PBEsol ΔSCF on r2SCAN+rVV10 geometries run on 0.25 ML O(fcc)/Ir(111)-(2×2), surface Ir atom (bonded to O and 9 Ir, and to Ru of the adsorbate; 1.1 Å below the adsorbate-free surface's top heavy atom; one of 3 alike) beside the adsorbed product of the step RuCp2 → Ru(C5H5)* + C5H5*, coverage 0.98 per nm² (remark: its lab check passed, but had no case like this; the product may have lower forms) finished: Ir 4f7/2 XPS peak position on a Fermi-referenced binding-energy scale calibrated with one measured line = 60.85 eV, Ir 4f7/2 binding energy shift relative to the substrate peak = 0.04 eV